Simulation summary

At the hybrid DFT (HSE06) level, intermetallic AuSn [Pnma, No. 62] (remark: doubtful: it includes the strain energy of another functional's geometry) shows a formation energy of -0.10 eV/atom. Measurements on AuSn (NiAs type, P63/mmc) find a formation enthalpy of -30.1 kJ/mol (298 K).

According to SevenNet-0 (machine-learned potential), Sr4In3AuN4 (strontium indium gold nitride) [I4mm, No. 107] has a bulk modulus of 58 GPa.

At the rVV10 level, the (100) surface of AuAl [Pnma] (12.4 Å film) (remark: doubtful) shows a density of states within about 0.2 eV of the Fermi level of 0.384 states/eV per atom.

According to DFT (r2SCAN), Ta3V3SiGe2 [P-62m, No. 189] has a formation energy of -0.51 eV/atom.

At the r2SCAN+rVV10 level, Sn on the Al site (SnAl) (next to 4 Pt) in intermetallic Pt2CuAl3 [P-4m2, No. 115] (substituted fraction x = 1/12) (remark: doubtful: it includes the strain energy of another functional's geometry) shows a substitution energy of 0.93 eV.

According to r2SCAN+rVV10, the neutral Li interstitial (Li_i) in LaOH [F-43m, No. 216] (24-atom supercell, elemental reference states) has a formation energy of 1.48 eV.

At the DFT (r2SCAN) level, P on the N site (PN) (next to 3 Ga and 3 Y) in Y2Sc2GaN5 (yttrium scandium gallium nitride) [R3m, No. 160] (substituted fraction x = 1/15) shows a lattice constant a of 3.356 Å, a lattice constant c of 40.26 Å, a mean distance from the doped site to its 6 nearest neighbours of 2.614 Å and a change in volume per atom of 5.856 %.

According to DFT (r2SCAN), Hf4NbN5 (hafnium niobium nitride) [I4/m, No. 87] has a density of states within about 0.4 eV of the Fermi level of 0.255 states/eV per atom.

According to PET-OMat-S (machine-learned potential), intermetallic BaAg2Bi2 [P21/m, No. 11] (remark: without LO-TO splitting) has a highest zone-center phonon of 128 cm-1.

At the DFT (PBEsol) level, the (100) surface plane of La4HfAs5 (lanthanum hafnium arsenide) [I4, No. 79] (4.7-Å-thick slab) shows a work function of 3.23 eV.

At the DFT (r2SCAN) level, a neutral Fe vacancy in Ti2FeCoSb2 [P-4m2] (24-atom cell) shows a mean outward shift of the defect site's first shell of neighbours of -0.020 Å and a largest shift of a host atom of 0.060 Å.

At the DFT (r2SCAN) level, Sc3TlB [Pm-3m] shows a density of states within about 0.4 eV of the Fermi level of 0.855 states/eV per atom.